First-principles data

At the transition-state theory on optB88-vdW//r2SCAN+rVV10 (no better than guessing on published processes) level, the initial uptake of dicarbonyl(cyclopentadienyl)(ethyl)ruthenium with no inhibitor on bare Ru(0001) vs. a-TiO<sub>2</sub> (4.1 OH/nm²) (precursor at 10 Pa) (remark: r2SCAN+rVV10 missed its lab check on sticking probabilities; first steps on ideal surfaces, not a film's selectivity; one patch of a glass that a learned potential made; this approach missed its lab check on selectivity; uptake on Ru(0001) may be too high) shows a log10 of the uptake rate ratio of Ru(0001) to TiO<sub>2</sub> at 150 °C of 4.3, a log10 of the uptake rate ratio of Ru(0001) to TiO<sub>2</sub> at 250 °C of 4.6 and a log10 of the uptake rate ratio of Ru(0001) to TiO<sub>2</sub> at 350 °C of 4.7.